Relaxed structures from a DFT study of Bi on S's site in Ge4Se3S (P-1)

They can include metastable forms and reference structures, such as a clean host or a free molecule. Learned potentials proposed many of the starting structures, and made any amorphous part.

A periodic cell (BiGe32S7Se24, charge +2, net moment 1 μB), relaxed in DD-RSH-CAM:
64
Lattice="-11.7588 0.0165 -0.0215 3.5389 -2.9523 -10.8487 -3.7098 -11.5476 0.0072" pbc="T T T"
Ge -5.909 -13.394 -9.551
Ge -7.023 -7.623 -9.555
Ge -11.8 -13.424 -9.507
Ge -9.327 -10.6 -9.468
Ge -1.019 -7.637 -9.538
Ge 1.312 -4.756 -9.491
Ge -3.421 -10.635 -9.429
Se -7.072 -5.11 -9.357
Ge -4.544 -4.735 -9.4
Se -9.483 -8.034 -9.3
Se -8.413 -13.773 -9.22
Se -2.54 -13.779 -9.218
Se -5.961 -10.859 -9.239
Se -0.087 -10.919 -9.181
Se -3.529 -8.061 -9.165
Se -1.196 -5.112 -9.233
S -8.882 -10.932 -7.087
S -3.001 -10.905 -7.065
S -9.967 -5.163 -7.145
Se -6.561 -7.978 -7.003
Se -0.669 -7.994 -7.014
S -4.152 -5.064 -7.032
Se -7.661 -2.26 -6.99
Se -1.786 -2.168 -7.038
Ge -7.583 -4.801 -6.875
Ge -9.928 -7.557 -6.809
Ge -8.833 -13.335 -6.693
Ge -2.964 -13.324 -6.699
Ge -6.504 -10.586 -6.734
Ge -0.621 -10.552 -6.69
Ge -1.729 -4.699 -6.728
Ge -4.072 -7.416 -6.534
Ge -7.733 -7.121 -4.661
Ge 0.196 -4.092 -4.244
Ge -4.34 -9.772 -4.115
Ge -10.227 -9.694 -4.131
Ge -2.126 -7.007 -4.091
Ge -5.463 -3.92 -4.088
Ge -3.088 -1.145 -4.141
Ge -8.895 -1.094 -3.966
S -7.828 -9.403 -3.885
Se -11.426 -6.553 -3.869
Se -5.351 -6.479 -3.928
Bi -8.79 -3.972 -3.882
Se -4.265 -12.293 -3.844
Se -10.154 -12.224 -3.79
S -3.055 -3.545 -3.782
S -1.979 -9.385 -3.735
Se -8.473 -6.133 -1.942
Se -11.807 -3.606 -1.756
Se -4.881 -9.358 -1.641
Se -10.731 -9.272 -1.629
Se -2.541 -6.456 -1.61
Se -9.391 -0.662 -1.56
Se -3.517 -0.609 -1.631
Ge -7.398 -9.622 -1.488
Se -5.809 -3.564 -1.519
Ge -13.248 -9.66 -1.372
Ge -5.03 -6.844 -1.382
Ge -10.894 -6.719 -1.366
Ge -2.601 -3.905 -1.419
Ge -0.147 -1.098 -1.344
Ge -5.984 -1.024 -1.263
Ge -8.11 -4.047 -0.51

A periodic cell (BiGe32S7Se24, charge +1), relaxed in DD-RSH-CAM:
64
Lattice="-11.7588 0.0165 -0.0215 3.5389 -2.9523 -10.8487 -3.7098 -11.5476 0.0072" pbc="T T T"
Ge -7.026 -7.624 -9.58
Ge -11.782 -13.43 -9.518
Ge -5.891 -13.408 -9.549
Ge -9.332 -10.596 -9.472
Ge -1.027 -7.649 -9.543
Ge 1.345 -4.77 -9.49
Ge -3.414 -10.616 -9.425
Ge -4.52 -4.741 -9.419
Se -9.492 -8.041 -9.289
Se -7.046 -5.111 -9.339
Se -8.389 -13.777 -9.194
Se -2.517 -13.792 -9.201
Se -5.948 -10.877 -9.241
Se -0.083 -10.93 -9.166
Se -3.549 -8.044 -9.201
Se -1.159 -5.132 -9.227
S -8.867 -10.928 -7.089
S -2.998 -10.911 -7.059
S -9.934 -5.172 -7.14
S -4.102 -5.109 -7.056
Se -6.533 -8.013 -7.033
Se -0.672 -8 -7.013
Se -7.64 -2.268 -7
Se -1.763 -2.187 -7.04
Ge -9.925 -7.563 -6.804
Ge -7.545 -4.816 -6.833
Ge -8.83 -13.331 -6.678
Ge -2.952 -13.329 -6.682
Ge -6.487 -10.592 -6.738
Ge -12.379 -10.54 -6.692
Ge -1.693 -4.722 -6.715
Ge -4.032 -7.467 -6.613
Ge -7.739 -7.114 -4.668
Ge 0.209 -4.05 -4.178
Ge -5.475 -3.929 -4.161
Ge -4.345 -9.768 -4.113
Ge -10.226 -9.712 -4.128
Ge -2.14 -6.974 -4.087
Ge -3.091 -1.144 -4.134
Ge -8.929 -1.1 -3.951
S -7.829 -9.41 -3.878
Se -5.369 -6.476 -3.926
Bi -8.778 -3.943 -3.885
Se -4.265 -12.289 -3.823
Se -10.164 -12.231 -3.782
Se -11.436 -6.529 -3.849
S -3.065 -3.53 -3.761
S -1.994 -9.353 -3.719
Se -8.486 -6.155 -1.951
Se -11.86 -3.595 -1.706
Se -10.736 -9.278 -1.634
Se -4.892 -9.35 -1.641
Se -2.578 -6.428 -1.605
Se -5.853 -3.568 -1.576
Se -9.41 -0.619 -1.551
Se -3.519 -0.611 -1.626
Ge -7.407 -9.624 -1.486
Ge -13.265 -9.628 -1.362
Ge -5.066 -6.827 -1.387
Ge -10.904 -6.731 -1.357
Ge -2.65 -3.881 -1.395
Ge -0.162 -1.079 -1.318
Ge -5.988 -1.033 -1.268
Ge -8.177 -4.002 -0.648

A periodic cell (BiGe32S7Se24, net moment 1 μB), relaxed in DD-RSH-CAM:
64
Lattice="-11.7588 0.0165 -0.0215 3.5389 -2.9523 -10.8487 -3.7098 -11.5476 0.0072" pbc="T T T"
Ge -11.775 -13.414 -9.594
Ge -6.953 -7.656 -9.561
Ge -5.885 -13.429 -9.541
Ge -9.32 -10.565 -9.481
Ge -1.056 -7.653 -9.521
Ge -4.53 -4.809 -9.478
Ge 1.347 -4.793 -9.478
Ge -3.421 -10.578 -9.431
Se -8.383 -13.816 -9.252
Se -0.084 -10.904 -9.263
Se -7.045 -5.132 -9.302
Se -2.505 -13.807 -9.223
Se -5.956 -10.899 -9.211
Se -9.45 -8.033 -9.248
Se -3.547 -8.049 -9.175
Se -1.169 -5.123 -9.241
S -8.874 -10.929 -7.099
S -2.969 -10.927 -7.062
S -9.954 -5.137 -7.13
S -4.108 -5.145 -7.101
Se -7.628 -2.195 -7.093
Se -6.554 -7.972 -7.047
Se -0.646 -7.968 -7.011
Se -1.75 -2.209 -7.036
Ge -12.342 -10.516 -6.761
Ge -7.576 -4.742 -6.79
Ge -8.815 -13.334 -6.746
Ge -2.93 -13.329 -6.708
Ge -6.503 -10.522 -6.732
Ge -9.891 -7.538 -6.734
Ge -4.05 -7.527 -6.683
Ge -1.714 -4.751 -6.731
Ge 0.215 -4.099 -4.265
Ge -12.642 -12.475 -4.249
Ge -3.126 -1.16 -4.164
Ge -10.195 -9.713 -4.128
Ge -4.379 -9.744 -4.144
Ge -2.063 -6.97 -4.13
Ge -7.946 -6.871 -4.017
Ge -5.517 -3.919 -4.015
Se -4.302 -12.284 -3.872
Bi -8.825 -3.673 -3.863
Se -10.135 -12.229 -3.822
S -7.846 -9.311 -3.77
S -2.017 -9.347 -3.765
Se -11.327 -6.57 -3.836
Se -5.443 -6.45 -3.818
S -3.105 -3.555 -3.794
Se -11.847 -3.594 -1.769
Se -9.432 -0.672 -1.734
Se -10.789 -9.358 -1.634
Se -4.899 -9.352 -1.648
Se -2.495 -6.432 -1.641
Se -3.531 -0.685 -1.649
Se -8.319 -6.556 -1.499
Se -5.86 -3.59 -1.498
Ge -13.313 -9.704 -1.413
Ge -7.411 -9.698 -1.399
Ge -2.606 -3.89 -1.428
Ge -0.157 -1.096 -1.384
Ge -10.862 -6.842 -1.303
Ge -4.974 -6.833 -1.299
Ge -6.018 -1.04 -1.294
Ge -8.327 -4.045 -1.105

A periodic cell (BiGe32S7Se24, charge -1), relaxed in DD-RSH-CAM:
64
Lattice="-11.7588 0.0165 -0.0215 3.5389 -2.9523 -10.8487 -3.7098 -11.5476 0.0072" pbc="T T T"
Ge -11.756 -13.416 -9.608
Ge -6.951 -7.637 -9.592
Ge -5.873 -13.447 -9.532
Ge -9.326 -10.547 -9.485
Ge -1.067 -7.668 -9.534
Ge -4.517 -4.828 -9.49
Ge 1.376 -4.81 -9.488
Ge -3.425 -10.574 -9.448
Se -0.082 -10.905 -9.253
Se -7.014 -5.133 -9.276
Se -1.14 -5.141 -9.258
Se -8.363 -13.823 -9.236
Se -2.485 -13.819 -9.226
Se -5.948 -10.92 -9.217
Se -3.564 -8.051 -9.196
Se -9.462 -8.023 -9.24
S -8.858 -10.91 -7.103
S -2.975 -10.937 -7.073
Se -6.535 -7.985 -7.066
S -4.053 -5.172 -7.103
S -9.964 -5.135 -7.137
Se -7.615 -2.163 -7.106
Se -0.665 -7.977 -7.017
Se -1.727 -2.233 -7.032
Ge -8.815 -13.316 -6.743
Ge -2.913 -13.338 -6.711
Ge -12.354 -10.524 -6.744
Ge -6.485 -10.514 -6.739
Ge -9.905 -7.53 -6.737
Ge -4.03 -7.548 -6.696
Ge -1.666 -4.782 -6.733
Ge -7.603 -4.69 -6.657
Ge -12.673 -12.476 -4.203
Ge 0.187 -4.054 -4.18
Ge -3.108 -1.167 -4.156
Ge -4.377 -9.751 -4.126
Ge -10.194 -9.729 -4.123
Ge -7.948 -6.901 -4.059
Ge -2.079 -6.947 -4.1
Ge -5.499 -3.927 -4.087
Bi -8.834 -3.684 -3.987
Se -4.282 -12.294 -3.846
Se -10.142 -12.237 -3.833
S -7.84 -9.342 -3.762
Se -11.348 -6.549 -3.836
Se -5.443 -6.467 -3.82
S -3.1 -3.551 -3.762
S -2.023 -9.327 -3.745
Se -11.889 -3.592 -1.697
Se -9.416 -0.644 -1.698
Se -10.779 -9.364 -1.635
Se -4.901 -9.355 -1.634
Se -2.514 -6.417 -1.612
Se -5.912 -3.599 -1.563
Se -3.521 -0.695 -1.647
Se -8.337 -6.53 -1.542
Ge -13.305 -9.681 -1.39
Ge -7.412 -9.71 -1.396
Ge -2.65 -3.869 -1.385
Ge -10.857 -6.844 -1.319
Ge -4.994 -6.826 -1.306
Ge -6.016 -1.068 -1.311
Ge -0.144 -1.089 -1.337
Ge -8.42 -3.978 -1.236

A periodic cell (BiGe32S7Se24, charge +1), relaxed in DD-RSH-CAM:
64
Lattice="-11.7588 0.0165 -0.0215 3.5389 -2.9523 -10.8487 -3.7098 -11.5476 0.0072" pbc="T T T"
Ge -11.784 -13.418 -9.578
Ge -6.956 -7.654 -9.552
Ge -5.885 -13.422 -9.531
Ge -9.323 -10.573 -9.474
Ge -1.062 -7.664 -9.512
Ge -4.526 -4.793 -9.46
Ge 1.34 -4.796 -9.468
Ge -3.427 -10.585 -9.425
Se -9.451 -8.035 -9.265
Se -7.044 -5.13 -9.313
Se -8.385 -13.806 -9.247
Se -2.516 -13.809 -9.225
Se -5.96 -10.893 -9.213
Se -0.086 -10.911 -9.211
Se -3.562 -8.044 -9.193
Se -1.176 -5.129 -9.226
S -8.882 -10.927 -7.095
S -2.993 -10.924 -7.058
S -9.945 -5.159 -7.12
S -4.117 -5.131 -7.087
Se -7.63 -2.224 -7.074
Se -6.566 -7.964 -7.038
Se -0.653 -7.996 -6.996
Se -1.764 -2.201 -7.028
Ge -9.888 -7.562 -6.756
Ge -7.564 -4.772 -6.811
Ge -8.822 -13.337 -6.739
Ge -2.94 -13.336 -6.717
Ge -6.512 -10.524 -6.728
Ge -0.619 -10.546 -6.714
Ge -4.053 -7.521 -6.689
Ge -1.719 -4.742 -6.724
Ge -12.604 -12.468 -4.167
Ge 0.208 -4.09 -4.229
Ge -3.103 -1.152 -4.161
Ge -10.192 -9.682 -4.14
Ge -4.379 -9.737 -4.126
Ge -2.09 -6.965 -4.111
Ge -7.898 -6.913 -4.136
Ge -5.473 -3.924 -4.064
Bi -8.819 -3.693 -3.878
Se -4.288 -12.273 -3.847
Se -10.135 -12.202 -3.822
S -7.833 -9.323 -3.788
Se -11.353 -6.551 -3.837
Se -5.412 -6.46 -3.836
S -3.076 -3.554 -3.784
S -2.017 -9.342 -3.746
Se -11.844 -3.592 -1.748
Se -9.415 -0.657 -1.696
Se -10.773 -9.334 -1.641
Se -4.902 -9.342 -1.63
Se -8.337 -6.502 -1.6
Se -2.506 -6.444 -1.616
Se -3.53 -0.663 -1.646
Se -5.854 -3.574 -1.531
Ge -13.292 -9.679 -1.391
Ge -7.411 -9.677 -1.405
Ge -2.608 -3.9 -1.412
Ge -0.153 -1.088 -1.359
Ge -10.859 -6.814 -1.31
Ge -4.993 -6.826 -1.306
Ge -6.011 -1.03 -1.283
Ge -8.299 -4.023 -1.05
